DFT results

crystal; symmetry; case; method; remark; formation energy per atom [eV per atom]
Li2SbBiO6; R3; -; DFT-PBE; doubtful: it includes the strain energy of another functional's geometry; -1.44
monoclinic Cs2Ge2Cl3Br3; Cm; -; DFT-PBEsol; doubtful: it includes the strain energy of another functional's geometry; -1.34
LiInTe2; P-4m2; -; revPBE; -; -0.66
trigonal ScInN2; P3m1; -; PET-OMAD-S (machine-learned potential); -; -0.89
monoclinic Zr2V2WRe; C2/m; -; PBE+rVV10L; doubtful: it includes the strain energy of another functional's geometry; -0.24
hexagonal LaPtSb; P-6m2; -; PET-MAD-S 1.6 (machine-learned potential); -; -1.30
orthorhombic TlTaO4; Cmc2_1; -; DFT-PBE; -; -1.88
SnSiGe2O8; C2/m; C2/m order with 33% unlike pairs; DFT-PBE; -; -1.76